According to r²SCAN, an O atom (bonded to 1 In and 2 Ga; 2.73 Å from the defect) at an O vacancy (charge +2; the missing O was bonded to 3 In and 1 Ga; nearest metals In at 2.0 Å, Ga at 2.2 Å, In at 2.4 Å, In at 2.8 Å and Zn at 3.5 Å) in low-density a-InGaZnO4 model with ρ = 4.75 g·cm⁻³ (remark: not checked against measurements; a learned potential made the glass; without the cell's charged background, about 0.2 eV higher per unit of positive charge; with the core hole its sign may differ) has an initial-state O 1s core-level binding energy shift relative to the O average in the defect-free film of 0.11 eV and an initial-state O 1s core-level shift (CLS) from the same atom's binding energy in the pristine structure of 0.37 eV.